DFT results

Crystal  Space group  System  Functional  Remark  Result
trigonal Al3Ni2  #164  random vacancies on the Al sublattice, 3.0 defects per 100 lattice sites, i.e. 5% of the Al sublattice  r2SCAN on PBEsol geometries  -  approximate Al share of the projected DOS at the Fermi level 16 %; approximate Ni share of the projected DOS at the Fermi level 84 %
amorphous Mo5Si3 (a-Mo5Si3)  -  from a melt-quench simulation  r2SCAN on PBEsol geometries  a learned potential made the glass  approximate Mo share of the PDOS at EF 96 %; approximate Si share of the PDOS at EF 4 %
cubic Mo  #229  randomly distributed N interstitials, c = 6.0/100 per lattice site  r2SCAN on PBEsol geometries  -  approximate Mo share of the projected DOS at the Fermi level 99 %; approximate N share of the projected DOS at the Fermi level 1 %
cubic HfN  #225  random substitution of hafnium by titanium, 2.9 defects per 100 lattice sites, i.e. 6% of the Hf sublattice  r2SCAN on PBEsol geometries  -  approximate Hf share of the projected DOS at the Fermi level 71 %; approximate N share of the projected DOS at the Fermi level 16 %; approximate Ti share of the projected DOS at the Fermi level 13 %
hexagonal WC  #187  random substitution of carbon by sulfur, 11.8 defects per 100 lattice sites, i.e. 24% of the C sublattice  r2SCAN on PBEsol geometries  -  approximate W share of the projected DOS at the Fermi level 96 %; approximate C share of the projected DOS at the Fermi level 3 %; approximate S share of the projected DOS at the Fermi level 1 %
amorphous Ta54C36N10 (a-Ta54C36N10)  -  from a melt-quench simulation  r2SCAN on PBEsol geometries  some light atoms bonded to each other; one sample is partly crystalline; a learned potential made the glass  approximate Ta share of the PDOS at EF 89 %; approximate C share of the PDOS at EF 8 %; approximate N share of the PDOS at EF 3 %
tetragonal ZrAl3  #139  random substitution of aluminum by zirconium, D0_23 structure, 12.0 defects per 100 lattice sites, i.e. 16% of the Al sublattice  r2SCAN on PBEsol geometries  -  approximate Zr share of the projected DOS at the Fermi level 88 %; approximate Al share of the projected DOS at the Fermi level 12 %
Al3Sc  Pm-3m  randomly placed Al atoms on Sc sites, 2.9 per 100 lattice sites, or 12% of the Sc sites  r2SCAN on PBEsol geometries  -  approximate Sc share of the projected DOS at the Fermi level 66 %; approximate Al share of the projected DOS at the Fermi level 34 %
hexagonal Ti  #194  random substitution of titanium by aluminum, c = 6.2/100 per lattice site  r2SCAN on PBEsol geometries  -  approximate Ti share of the projected DOS at the Fermi level 100 %; approximate Al share of the projected DOS at the Fermi level 0.0 %
hexagonal TaN  #187  random vacancies on the Ta sublattice, 2.9 defects per 100 lattice sites, i.e. 6% of the Ta sublattice  r2SCAN on PBEsol geometries  -  approximate Ta share of the projected DOS at the Fermi level 93 %; approximate N share of the projected DOS at the Fermi level 7 %
cubic TaC  #225  random substitution of carbon by hydrogen, 12.0 defects per 100 lattice sites, i.e. 24% of the C sublattice  r2SCAN on PBEsol geometries  -  approximate Ta share of the projected DOS at the Fermi level 89 %; approximate C share of the projected DOS at the Fermi level 11 %; approximate H share of the projected DOS at the Fermi level 0.0 %
cubic Ta  #229  random substitution of tantalum by phosphorus, c = 12.0/100 per lattice site  r2SCAN on PBEsol geometries  the lattice partly rebuilt itself on relaxing  approximate Ta share of the projected DOS at the Fermi level 99 %; approximate P share of the projected DOS at the Fermi level 1 %
hexagonal VSi2  #180  random substitution of silicon by vanadium, 12.2 defects per 100 lattice sites, i.e. 18% of the Si sublattice  r2SCAN on PBEsol geometries  -  approximate V share of the projected DOS at the Fermi level 94 %; approximate Si share of the projected DOS at the Fermi level 6 %
orthorhombic TiSi2  #70  random substitution of silicon by carbon, 2.9 defects per 100 lattice sites, i.e. 4% of the Si sublattice  r2SCAN on PBEsol geometries  -  approximate Ti share of the projected DOS at the Fermi level 82 %; approximate Si share of the projected DOS at the Fermi level 17 %; approximate C share of the projected DOS at the Fermi level 1 %
trigonal Ta2N  #164  random substitution of nitrogen by oxygen, 3.0 defects per 100 lattice sites, i.e. 9% of the N sublattice  r2SCAN on PBEsol geometries  -  approximate Ta share of the projected DOS at the Fermi level 95 %; approximate N share of the projected DOS at the Fermi level 4 %; approximate O share of the projected DOS at the Fermi level 1 %
monoclinic Mo3Al8  #12  random vacancies on the Mo sublattice, 6.1 defects per 100 lattice sites, i.e. 22% of the Mo sublattice  r2SCAN on PBEsol geometries  -  approximate Al share of the projected DOS at the Fermi level 21 %; approximate Mo share of the projected DOS at the Fermi level 79 %
orthorhombic ReAl6  #63  chemical (antisite) disorder, LRO parameter 0.75, ordered = 1, random = 0  r2SCAN on PBEsol geometries  the perfect host distorts too  approximate Al share of the projected DOS at the Fermi level 38 %; approximate Re share of the projected DOS at the Fermi level 62 %
PtSi  Pnma  randomly placed Pt vacancies, 6.0 per 100 lattice sites, or 12% of the Pt sites  r2SCAN on PBEsol geometries  the perfect host distorts too  approximate Si share of the projected DOS at the Fermi level 27 %; approximate Pt share of the projected DOS at the Fermi level 73 %
amorphous Cu65N35 (a-Cu65N35)  -  from a melt-quench simulation  r2SCAN on PBEsol geometries  some light atoms bonded to each other; partly a metal with trapped N2 molecules; its elements have begun to separate, so it may depend on the cell's size; not fully relaxed; a learned potential made the glass  approximate Cu share of the PDOS at EF 82 %; approximate N share of the PDOS at EF 18 %
cubic AlIr  #221  random substitution of iridium by aluminum, 2.8 defects per 100 lattice sites, i.e. 6% of the Ir sublattice  r2SCAN on PBEsol geometries  -  approximate Ir share of the projected DOS at the Fermi level 98 %; approximate Al share of the projected DOS at the Fermi level 2 %
amorphous Al3Ir  -  melt-quenched  r2SCAN on PBEsol geometries  a learned potential made the glass  approximate Al share of the PDOS at EF 31 %; approximate Ir share of the PDOS at EF 69 %
cubic Al2Au  #225  random substitution of aluminum by gold, 5.8 defects per 100 lattice sites, i.e. 9% of the Al sublattice  r2SCAN on PBEsol geometries  -  approximate Al share of the projected DOS at the Fermi level 33 %; approximate Au share of the projected DOS at the Fermi level 67 %
IrSi  Pnma  randomly placed Ir vacancies, 12.0 per 100 lattice sites, or 24% of the Ir sites  r2SCAN on PBEsol geometries  a cell changed shape, which a film might not allow  approximate Si share of the projected DOS at the Fermi level 16 %; approximate Ir share of the projected DOS at the Fermi level 84 %
orthorhombic TiAl2  #65  chemical (antisite) disorder, LRO parameter 0.74, ordered = 1, random = 0  r2SCAN on PBEsol geometries  run without spin, though such a defect may be magnetic  approximate Ti share of the projected DOS at the Fermi level 90 %; approximate Al share of the projected DOS at the Fermi level 10 %